LAK on r2SCAN geometries run on amorphous In-Ga-Zn oxide (In:Ga:Zn = 2:2:1), Ga atom (bonded to 4 O; 3.24 Å from the defect) at interstitial H (charge -1; as H on metal; nearest metals In at 1.9 Å, In at 2.0 Å, In at 2.2 Å, Zn at 2.9 Å and Ga at 3.2 Å) (remark: such values missed their lab check; a learned potential made the glass; usually not the lowest form at this charge) finished: nuclear quadrupole coupling constant C_Q of ⁷¹Ga = 16.1 MHz